gamma-YPS, Sc_Y center, 1/8 substitution | HSE06 | calculated widest gap near the Fermi level 6.775 eV | calculated gap between filled and empty levels 6.775 eV
KFeMo₂O₈ (P3̄), V_Mo× center, periodic cell with 36 atoms | DD-RSH-CAM | calculated widest gap near the Fermi level 5.093 eV | calculated gap between filled and empty levels 5.093 eV | net spin moment of the cell 15 μB | largest spin moment on one atom 4.417 μB
CsRbTe (P4/nmm) | HSE06 | calculated widest gap near the Fermi level 2.610 eV | calculated gap between filled and empty levels 2.610 eV
Cs2Pt2NiSe4 (Fmmm), neutral Cs vacancy, 36-atom cell | HSE06 | calculated widest gap near the Fermi level 1.857 eV | calculated gap between filled and empty levels 0.000 eV